Calculated properties

Calculations on the pre-reactive complex for gas-phase ligand exchange between GaF3 and SiH2I2 to form GaF2I and SiH2FI (spin-zero state) with r²SCAN-D4//ωB97X-D3(BJ) (remark: not checked against measurements) yield an enthalpy at 298 K relative to the separated reactants of -65.5 kJ/mol.

With PW6B95-D3(BJ)//ωB97X-D3(BJ), we obtain for the product complex for the gas-phase protonolysis reaction AlH(CH3)2 + H2O2 → AlH(CH3)(OOH) + CH4 (spin-zero state) (remark: not checked against measurements) an enthalpy at 298 K relative to the separated reactants of -164.9 kJ/mol.

Calculations on an intermediate in the insertion reaction WF6 + GeH2 → W(GeH2F)F5 in the gas phase (spin multiplicity 1, containing both the breaking and the forming bonds) with ωB97M-V//ωB97X-D3(BJ) (remark: not checked against measurements) yield an enthalpy at 298 K relative to the separated reactants of -52.7 kJ/mol.

Calculations on the reactant complex of the gas-phase oxidative addition Ru(CH3)Cp(CO) + HBr → RuH(CH3)CpBr(CO) (singlet) with r²SCAN-D4//ωB97X-D3(BJ) (remark: not checked against measurements) yield an enthalpy at 298 K relative to the separated reactants of -57.1 kJ/mol.

With r²SCAN-D4//ωB97X-D3(BJ), we obtain for the Sc(OH)2Cl···H2O precursor complex on the gas-phase protolysis pathway to Sc(OH)3 + HCl (spin-zero state) (remark: not checked against measurements) an enthalpy at 298 K relative to the separated reactants of -99.8 kJ/mol.

With PBE0-D3(BJ)//ωB97X-D3(BJ), we obtain for the product complex of the gas-phase abstraction Cu(P(CH3)3)(acac) + O → Cu(P(CH2)(CH3)2)(acac) + OH (triplet; acac: acetylacetonate) (remark: not checked against measurements) an enthalpy at 298 K relative to the separated reactants of -203.9 kJ/mol.

Calculations on the post-reaction complex for the gas-phase ligand metathesis Pt(CH3)2(CO)2 + AlH3 → PtH(CH3)(CO)2 + AlH2(CH3) (spin-zero state) with ωB97M-V//ωB97X-D3(BJ) (remark: not checked against measurements) yield an enthalpy at 298 K relative to the separated reactants of -91.9 kJ/mol.

Calculations on the product complex of the gas-phase ligand exchange Cu(dmap)2 + Al(CH3)2Cl → Cu(dmap)Cl + Al(dmap)(CH3)2 (doublet; dmap: 1-dimethylamino-2-propoxide) with r²SCAN-D4//ωB97X-D3(BJ) (remark: not checked against measurements) yield an enthalpy at 298 K relative to the separated reactants of -227.9 kJ/mol.

With ωB97M-V//ωB97X-D3(BJ), we obtain for the reactant complex of the gas-phase oxygen transfer Cu(hfac) + N2O → CuO(hfac) + N2 (singlet; hfac: hexafluoroacetylacetonate) (remark: not checked against measurements) an enthalpy at 298 K relative to the separated reactants of -63.0 kJ/mol.

With ωB97M-V//ωB97X-D3(BJ) (ωB97X-V for some structures), we obtain for the reactant complex of the gas-phase reaction Mo(N(CH3)2)4 + cyclo[OSiH2OSiH2] → Mo(OSiH2OSiH2N(CH3)2)(N(CH3)2)3 (singlet; second reactant: a molecular model of a siloxane ring of two Si; surface modeled: silica) (remark: not checked against measurements) an enthalpy at 298 K relative to the separated reactants of -77.5 kJ/mol.

With r²SCAN-D4//ωB97X-D3(BJ), we obtain for the reactant-side complex on the gas-phase abstraction pathway from Nb(CH3)3Cl2 + Cl to Nb(CH2)(CH3)2Cl2 + HCl (multiplicity: doublet) (remark: not checked against measurements) an enthalpy at 298 K relative to the separated reactants of -54.1 kJ/mol.

With r²SCAN-D4//ωB97X-D3(BJ), we obtain for the pre-reactive complex for gas-phase ligand exchange between Rh(CH2CHCH2)(CO)2 and Ga(CH3)3 to form Rh(CH3)(CO)2 and Ga(CH2CHCH2)(CH3)2 (spin-zero state) (remark: not checked against measurements) an enthalpy at 298 K relative to the separated reactants of -49.5 kJ/mol.

Calculations on the product complex of the gas-phase abstraction Nb(CH3O)5 + NH2 → Nb(CH3O)4(HCHO) + NH3 (doublet) with r²SCAN-D4//ωB97X-D3(BJ) (remark: not checked against measurements) yield an enthalpy at 298 K relative to the separated reactants of -127.6 kJ/mol.

With r²SCAN-D4//ωB97X-D3(BJ), we obtain for an intermediate of the gas-phase ligand exchange Nb((CH3)3CN)(N(CH3)2)3 + SiH2I2 → Nb((CH3)3CN)(N(CH3)2)2I + SiH2IN(CH3)2 (singlet, with both the old and the new bonds) (remark: not checked against measurements) an enthalpy at 298 K relative to the separated reactants of -37.5 kJ/mol.

Calculations on the reactant complex of the gas-phase silylation MoI4 + SiH2Cl2 → Mo(SiHCl2)I3 + HI (triplet) with PW6B95-D3(BJ)//ωB97X-D3(BJ) (remark: not checked against measurements) yield an enthalpy at 298 K relative to the separated reactants of -16.4 kJ/mol.

With ωB97M-V//ωB97X-D3(BJ), we obtain for the reactant complex of the gas-phase abstraction TaH3Cp2 + Br → TaH2Cp2 + HBr (multiplicity: doublet) (remark: not checked against measurements; strong spin-orbit coupling is left out) an enthalpy at 298 K relative to the separated reactants of 7.5 kJ/mol.

Calculations on the product complex for the gas-phase protonolysis reaction SiF(NH2)3 + NH3 → Si(NH2)4 + HF (spin-zero state) with PBE0-D3(BJ)//ωB97X-D3(BJ) (remark: not checked against measurements) yield an enthalpy at 298 K relative to the separated reactants of 34.8 kJ/mol.

Calculations on the reactant complex of the gas-phase protolysis Ti(CH3)Cl3 + (CH3)2NNH2 → Ti(CH3N(CH3)NH)Cl3 + CH4 (singlet) with r²SCAN-D4//ωB97X-D3(BJ) (remark: not checked against measurements) yield an enthalpy at 298 K relative to the separated reactants of -61.1 kJ/mol.

Calculations on the post-reaction complex for the gas-phase ligand metathesis Ta(CH3)4Cl + Al(CH3)3 → Ta(CH3)5 + Al(CH3)2Cl (spin-zero state) with r²SCAN-D4//ωB97X-D3(BJ) (remark: not checked against measurements) yield an enthalpy at 298 K relative to the separated reactants of -41.0 kJ/mol.

Calculations on the reactant complex of the gas-phase abstraction Cu(acac)2 + O → Cu(CH3C(O)CHC(CH2)O)(acac) + OH (quartet; acac: acetylacetonate) with r²SCAN-D4//ωB97X-D3(BJ) (remark: not checked against measurements) yield an enthalpy at 298 K relative to the separated reactants of -16.6 kJ/mol.

Calculations on an intermediate minimum on the potential energy surface for the gas-phase ligand exchange TiBr4 + TiCl4 → TiBr3Cl + TiBrCl3 (spin multiplicity 1, containing both the breaking and the forming bonds) with r²SCAN-D4//ωB97X-D3(BJ) (remark: not checked against measurements) yield an enthalpy at 298 K relative to the separated reactants of 30.0 kJ/mol.

With ωB97M-V//ωB97X-D3(BJ), we obtain for the product complex of the gas-phase ligand exchange Cu(P(CH3)3)(acac) + AlCl3 → Cu(P(CH3)3)Cl + Al(acac)Cl2 (singlet; acac: acetylacetonate) (remark: not checked against measurements) an enthalpy at 298 K relative to the separated reactants of -235.9 kJ/mol.

With r²SCAN-D4//ωB97X-D3(BJ), we obtain for the reactant complex of the gas-phase ligand exchange BHBr2 + BH3 → BH2Br + BH2Br (singlet) (remark: not checked against measurements) an enthalpy at 298 K relative to the separated reactants of -118.2 kJ/mol.

Calculations on an intermediate in the gas-phase addition of NH3 to CrO2Cl2 to form Cr(NH2O)(OH)Cl2 (singlet, whose only reacting bonds are the old H-N and the new N-O) with PBE0-D3(BJ)//ωB97X-D3(BJ) (remark: not checked against measurements; spin-contaminated) yield an enthalpy at 298 K relative to the separated reactants of 11.7 kJ/mol.